Computed values

transition-state theory on ωB97M-V//r2SCAN+rVV10 predicts that tetrakis(dimethylamido)hafnium adsorbed on a full inhibitor layer of benzotriazole (bound by benzotriazole + OH* → C6H4N3* + H2O; 4.2 per nm²), less one molecule per cell, on a-HfO2 with a surface OH coverage of 6.7 per nm² (1.19 nm² of surface per supercell) (remark: not checked against measurements; one patch of a glass that a learned potential made; with estimated vibrations) has an Arrhenius E_des for intact molecular desorption at 250 °C of 0.79 eV, a log10[k_des,mol (s⁻¹)] at 150 °C of 9.6, a log10[k_des,mol (s⁻¹)] at 250 °C of 11.5 and a log10[k_des,mol (s⁻¹)] at 350 °C of 12.7.